Calculated properties

r2SCAN on r2SCAN+rVV10 geometries predicts that a Hf atom (bonded to 4 N, and to O of the surface) of intact adsorbed Hf(NEtMe)4 on amorphous InGaZnO<sub>4</sub> with 6.9 OH groups/nm² (θ = 0.43 nm⁻²) (remark: one small patch, and a learned potential made the glass; the surface is metastable, as it has a lower form; at best metastable, as a reacted form is lower) has a Bader charge of Hf (ground state) of 2.40 e, a Bader charge of Hf (with the core hole, counting its charge) of 2.39 e and an adsorbate's gain of Bader electrons with the core hole (which overstates the charge transfer) of 0.18.
r2SCAN meta-GGA gives Hf diffusion via vacancies in PtAl<sub>2</sub> in Fm-3m (on the Al sublattice, in a pair with one Al vacancy) a Bader charge of Hf (in the lowest state) of 1.78 e, a magnetic moment of Hf (in the lowest state) of 0 μB, a relaxation volume (in the lowest state) of 2.0 Å³, a shortest Hf-Pt distance (in the lowest state) of 2.58 Å and a shortest Hf-Al distance (in the lowest state) of 3.00 Å.
r2SCAN on r2SCAN+rVV10 geometries predicts that a surface Hf atom (bonded to 6 O, and to N of the adsorbate; 1.5 Å below the adsorbate-free surface's top heavy atom) beside reacted Al(NMe2)3 (turned into C6H19AlN3 (with H from the slab, on Hf and O)) on amorphous HfO<sub>2</sub> with 6.7 OH groups/nm² (θ = 0.84 nm⁻²) (remark: one small patch, and a learned potential made the glass; other products may be lower) has a Bader charge of Hf (ground state) of 2.63 e and a Bader charge of Hf (with the core hole, counting its charge) of 2.75 e.
r2SCAN meta-GGA predicts that Hf migration by the vacancy mechanism in ZrN in Fm-3m (on Zr's site, paired with a vacancy of Zr) has a Bader charge of Hf (in the lowest state) of 2.16 e, a magnetic moment of Hf (in the lowest state) of 0 μB, a relaxation volume (in the lowest state) of -4.0 Å³ and a shortest Hf-N distance (in the lowest state) of 2.22 Å.
r2SCAN meta-GGA predicts that Hf diffusion via vacancies in RuTi in Pm-3m (Hf substituting for Ru together with an Ru vacancy as the initial state, whose lowest-energy solute-vacancy complex places Hf on an Ti site) (remark: a structure wasn't relaxed in its final electronic state) has a Bader charge of Hf (in the lowest state) of 1.38 e, a magnetic moment of Hf (in the lowest state) of 0.09 μB, a relaxation volume (in the lowest state) of 5.3 Å³, a shortest Hf-Ru distance (in the lowest state) of 2.67 Å and a shortest Hf-Ti distance (in the lowest state) of 2.85 Å.
r2SCAN on r2SCAN+rVV10 geometries gives a Hf atom (bonded to 3 N and 5 C, and to Ge of the surface) of intact adsorbed HfCp(NMe2)3 on clean Ge(100)-p(2×2) surface with asymmetric dimers (θ = 0.78 nm⁻²) (remark: partly dissociated, with a bond stretched by over 18%) a Bader charge of Hf (ground state) of 2.20 e.
r2SCAN meta-GGA predicts that the H<sub>i</sub>-La<sub>Zr</sub> associate in HfZrO<sub>4</sub> in Pc (polar orthorhombic phase, Hf and Zr in alternate (001) planes, charge 0, atom: Hf with 7 O at 2.02 to 2.29 Å, 3.8 Å from the defect) has a Bader charge of Hf (ground state) of 2.64 e and a change in the Bader charge of Hf (from the perfect crystal) of -0.02 e.
r2SCAN meta-GGA gives Hf_i in amorphous Cu<sub>50</sub>Ta<sub>50</sub> (geometry-optimized from the largest cavities, site average) (remark: a learned potential made the glass) a Bader charge of Hf (at the easiest hop's saddle) of 1.18 e, a Bader volume of Hf (at the easiest hop's saddle) of 14.6 Å³, a magnetic moment of Hf (at the easiest hop's saddle) of 0 μB and a distance from Hf to its nearest atom (at the easiest hop's saddle) of 2.49 Å.